r2SCAN with HSE06 band edges predicts that K at an interstitial site in O3 W1 in #14 (remark: a lower state may be missing) has a highest stable charge of 1 e and a lowest stable charge of 0.00 e.
r2SCAN gives an O atom (bonded to 2 In and 1 Zn; to 3 In and 1 Zn without the defect; 3.16 Å from the defect) at interstitial H (charge -1; as a hydroxyl; nearest metals Zn at 2.5 Å, Ga at 2.6 Å, Zn at 2.6 Å, Zn at 2.6 Å and In at 2.7 Å) in amorphous In-Ga-Zn oxide (In:Ga:Zn = 3:1:2) (remark: not checked against measurements; a learned potential made the glass; it may ionize in a larger cell; metals trap two of the electrons, and in HSE06 such forms are almost never as stable as charge +1; includes a lasting rearrangement of the glass; without the cell's charged background, about 0.2 eV higher per unit of positive charge; with the core hole its sign may differ) an initial-state O 1s binding-energy shift (relative to its element's mean in the defect-free film) of 0.17 eV and an initial-state O 1s binding-energy shift (relative to the same atom without the defect) of -0.65 eV.
HSE06 gives Cl on the Se site in 2H-WSe₂ in #194 (remark: not converged with the cell's size; this method missed its lab check on levels) a zero phonon line (hole capture at charge 0) of 1.20 eV, a relaxation energy (hole capture at charge 0) of 0.20 eV, a mean phonon energy (hole capture at charge 0) of 20 meV, a lower bound on the Huang Rhys factor (hole capture at charge 0) of 10.0, a classical barrier to nonradiative capture (hole capture at charge 0) of 1.22 eV and an emission peak if radiative (hole capture at charge 0) of 1.00 eV.
r2SCAN+rVV10 predicts that one Re atom on free-standing monolayer 1H-MoS2 with a vacancy of one Mo and three of its S neighbours (cut from the upper face) (remark: not checked against measurements; the atom falls into the opening, which then holds it; a hop in from further out wasn't calculated; leaving the opening costs more) has a barrier to pass through the sheet from where it lands (from above) of 0.00 eV and a barrier to pass through the sheet from where it lands (from below) of 0.00 eV.
ωB97M-V//r2SCAN+rVV10 predicts that AlMe2Cl adsorbed on bare β-Ga2O3(010) (coverage 0.73 per nm², intact) (remark: not checked against measurements; the surface is metastable, as it has a lower form; at best metastable, as a reacted form is lower in r2SCAN+rVV10) has an adsorption energy (against half a free [AlMe2Cl]2 molecule) of -2.43 eV.
r2SCAN gives a Zn atom (bonded to 4 O; 2.30 Å from the defect) at an O vacancy holding one H (charge -1; as H on metal; the missing O was bonded to 2 Ga and 1 Zn; nearest metals In at 2.0 Å, In at 2.1 Å, In at 2.4 Å, Ga at 2.8 Å and Ga at 3.5 Å) in glassy InGaZnO₄ (remark: such values missed their lab check; a learned potential made the glass; it may ionize in a larger cell; metals trap two of the electrons, and in HSE06 such forms are almost never as stable as charge +1) a quadrupole coupling C_Q of ⁶⁷Zn of 17.3 MHz and a field-gradient asymmetry η of 0.72.
RPBE predicts that the Σ43 (335)[1-10] symmetric tilt grain boundary in fluorite NiSi2 (remark: not checked against measurements) has a work of separation of 1.31 J/m².
CCSD(T)//ωB97X-D3(BJ) predicts that the unimolecular gas-phase decomposition of SnCl₂(NH₃) to SnCl₂ + NH₃ (remark: not checked against measurements) has a bond dissociation energy at 0 K of 0.89 eV.
r2SCAN-D4//ωB97X-D3(BJ) predicts that the gas-phase ligand exchange Rh(acac)3 + BH3 → RhH(acac)2 + BH2OC(CH3)(CHC(CH3)(O)) (acac: acetylacetonate) (remark: not checked against measurements) has a reaction enthalpy at 298 K of -97.7 kJ/mol.
ωB97M-V//ωB97X-D3(BJ) predicts that the gas-phase dissociation Ti(OH)4⁺ → Ti(OH)3 + OH⁺ (remark: not checked against measurements) has a dissociation energy at 0 K of 6.96 eV.
HSE06 (partly with r2SCAN force constants) + T-matrix and Boltzmann transport gives La on the B site in cubic BP (neutral, La relaxed off the site, 1e20 defects/cm³) (remark: the same calculation in r2SCAN missed its lab check; from a small supercell, whose images affect the defect strongly; rough, as an atom is too loosely held to be harmonic; the force constants are rough) a reduction of the lattice thermal conductivity at 300 K of 82 % and an added thermal resistivity at 300 K of 8.2 m K/kW.
rev-vdW-DF2 predicts that the reaction TaCpN* → TaN* + (Cp)* on N-terminated ε-TaN(10-11) has a Ta-C distance in the transition state (breaking bond) of 3.17 Å, a magnitude of the transition state's imaginary frequency (rigid slab) of 65 cm-1, a net Bader charge on the adsorbate in the transition state of -1.24 e and a zero-point correction to the forward barrier of -0.08 eV.
LAK ΔSCF on r2SCAN geometries predicts that the O atom (of those within 4 Å) whose 1s level changes most at an O vacancy holding one H (charge +1) in a-In-Zn-O (cation ratio In:Zn = 1:5) (remark: not checked against measurements; a learned potential made the glass; some sites include a lasting rearrangement of the glass) has a scatter (1σ) of the core-level O 1s binding-energy shift (over 6 sites) of 0.49 eV.
r2SCAN+rVV10//rev-vdW-DF2 gives the splitting of surface-bound SiI₃OC(CH₃)(CHC(CH₃)(O)) into surface-bound SiI₂OC(CH₃)(CHC(CH₃)(O)) and one I adatom on the CsCl-type RuSi(110) slab terminated by Ru and Si (remark: not checked against measurements; a lower, chelated state may have been missed) a reaction energy (each species adsorbed separately) of -2.01 eV.
ωB97M(2)//PBE0-D3(BJ) gives the gas-phase reaction Se(NHtBu)2 → Se(NH2)(NHtBu) + Me2C=CH2 (remark: not checked against measurements) a reaction enthalpy at 298 K of 77.1 kJ/mol.
detailed balance with unit sticking on optB88-vdW//rev-vdW-DF2 gives O₂* on Ni(111) (remark: the same calculation in rev-vdW-DF2 missed its lab check on binding energies) a log10 of the desorption rate constant in s⁻¹ (200 °C) of -1.4, a log10 of the desorption rate constant in s⁻¹ (300 °C) of 1.7 and a log10 of the desorption rate constant in s⁻¹ (400 °C) of 3.8.
optB88-vdW//rev-vdW-DF2 predicts that CN adsorbed on Ru(101̄1) (0.93 nm² cell) (remark: a forced packing, past saturation) has a mean formation energy per adsorbate (11.9 per nm², against CH4(g), NH3(g) and H2(g)) of 2.49 eV and a mean formation energy per adsorbate (15.1 per nm², against CH4(g), NH3(g) and H2(g)) of 3.10 eV.
DD-r2SCAN predicts that C at an interstitial site in alpha-quartz SiO₂ in #154 (net spin 1 μB at charge +1 and 0 μB at charge 0) (remark: one charge is never the lowest (negative U); the same atoms are lower as another defect; such barriers missed their lab check, and real ones can be far lower) has a classical capture barrier from the configuration-coordinate curves (hole capture at charge 0) of 2.21 eV and a Marcus capture barrier (hole capture at charge 0) of 1.58 eV.
PBEsol gives rutile TiO₂ with 1 Ti replaced by Y and 1 interstitial hydrogen in a supercell of 16 formula units (lowest arrangement found, stress-free, space group P1, the ideal rutile cell's axes a ≤ b) (remark: not checked against measurements; the rutile cell can't hold a distortion that may lower it) a lattice constant a of 4.592 Å, a lattice constant b of 4.669 Å, a lattice constant c of 2.982 Å, a volume per formula unit of 31.96 Å³ and a largest deviation of a cell angle from 90° of 1.0 degrees.
r2SCAN gives nitrogen incorporated in place of oxygen in an amorphous oxide of In, Ga and Zn in the atomic ratio 10:1:1 (at an O site originally bonded to Zn at 1.97 Å, In at 2.13 Å, Ga at 2.15 Å, In at 2.21 Å) (remark: a learned potential made the glass; not checked against measurements, and a related check on crystals missed; a single hole may be bound too weakly; one site in one model) an effective correlation energy U of 0.47 eV.
HSE06 on r2SCAN+rVV10 geometries predicts that layered hexagonal (held flat) AlN with Gd on 16.7% of the cation sites (stress-free, one quasi-random Al40Gd8N48 cell) (remark: not checked against measurements; 4f levels left out) has a highest filled level relative to the wurtzite phase's (aligned at the anions) of 1.02 eV and a lowest empty level relative to the wurtzite phase's (aligned at the anions) of -0.17 eV.
CCSD(T)//ωB97X-D3(BJ) gives the gas-phase dissociative electron attachment e⁻ + SiMe2(SiMe3) → SiMe(SiMe3) + CH3⁻ (remark: not checked against measurements) a thermochemical threshold energy at 0 K of 2.83 eV.
rev-vdW-DF2 predicts that H₂ adsorbed on Ir(111) with an O precoverage of 9.7 nm⁻² (1.03 nm² cell) (remark: this method missed its lab check on clean surfaces; the search may have missed a lower arrangement of the layer) has an adsorption energy (negative if bound) of -0.07 eV and a change in adsorption energy from the clean surface (positive if weaker) of -0.03 eV.
HSE06//r2SCAN+rVV10 predicts that the removal of one surface atom as AlCl3(g) on HCl-adsorbed AlN(101̄0) (surface density 3.2 HCl nm⁻², no preadsorbed species) (0.93 nm² cell) (remark: not checked against measurements; an upper bound) has a removal energy (at the easiest site found, with any ligands taken from the surface) of 6.89 eV.